Computed values

With PBEsol ΔSCF on r²SCAN+rVV10 geometries, we obtain for a surface O atom (bonded to H and Si, and to B of the adsorbate; donating an H bond to O; 0.1 Å below the adsorbate-free surface's top heavy atom) beside intact adsorbed BCl3 on (101) face of alpha-cristobalite SiO2 carrying 4.9 hydroxyls per square nanometre as single silanols (0.61 nm⁻² coverage) (remark: its lab check passed, but had no case like this) an EB(O 1s) (adsorbate-free surface E_vac = 0, calibrated to one experimental line) of 540.06 eV and a ΔBE(O 1s) vs. the substrate peak of 2.12 eV.